compound  space group  system  method  remark  result
Fd-3m C(100) on P213 ZrOS(100)  -  -  r2SCAN+rVV10 with HSE06 band edges  -  valence offset (film less substrate) 1.04 eV; conduction offset (film less substrate) 2.87 eV
BaAg$_2$O$_4$  I4$_1$/a, tetragonal  free holes  HSE06 with spin–orbit coupling  The holes are so heavy that they may hop rather than move in bands, which the calculation assumes  Seebeck coefficient at 300 K (doping 1e+18 per cm³) 797 μV/K; Seebeck coefficient at 300 K (doping 1e+19 per cm³) 598 μV/K; Seebeck coefficient at 300 K (doping 1e+20 per cm³) 400 μV/K; Seebeck coefficient at 300 K (doping 1e+21 per cm³) 205 μV/K